Computed values

MoMn in Cmmm, (010) surface, 16.9 Å film by DFT (PBEsol) (remark: doubtful) → density of states within about 0.2 eV of the Fermi level 1.123 states/eV per atom, spin polarisation near the Fermi level 29.23 %, largest spin moment on one atom 2.036 μB